Crystal	Space group	Theory	Result
VNiPt14	P4/mmm	r²SCAN	V/N 14.9 Å3/atom
Na3BO3	P21/c	r²SCAN	electron effective mass along b 0.50 mₑ; electron effective mass at 25° from [101] 0.51 mₑ; electron effective mass at 8° from [10−1] 0.55 mₑ
hexagonal LiAl2O6H6Cl	-	r²SCAN+rVV10	average Bader charge of Li 0.90 e; average Bader charge of Al 2.60 e; average Bader charge of O -1.50 e; average Bader charge of H 0.62 e; average Bader charge of Cl -0.78 e
Pb2NaRbAs2	P3m1	r²SCAN+rVV10	calculated energy gap 0.46 eV
InZn2Pt2RhY3	Amm2	r²SCAN	average Bader charge of Y 1.73 e; average Bader charge of Rh -1.30 e; average Bader charge of Pt -1.87 e; average Bader charge of Zn -0.09 e; average Bader charge of In 0.04 e
Bi2Ag2Ba	P4/nmm	r²SCAN+rVV10	R(450 nm) 48 %; R(550 nm) 45 %; R(633 nm) 41 %; R(650 nm) 41 %
AuCoBa2N	P4/mmm	r²SCAN	absolute local spin moment on Co including SOC 1.40 μ_B
Sn3ZnBa	I4mm	r²SCAN	mean ε2 over 800–2500 nm (interband only, no Drude term) 16